Compound	Case	Theory	Remark	Charge transition level ε(+1/-1) below the CBM using the lowest-energy site of each charge state (-1 state restricted to the hydride) [eV]	(+1/-1) charge transition level below the conduction band minimum, between the most stable site of each charge state [eV]
H_i in a-In-Ga-Sn-O (In:Ga:Sn = 4:1:1)	155-atom sample no. 4	DD-PBE0	a learned potential made the glass; not checked against measurements	-0.98	-0.77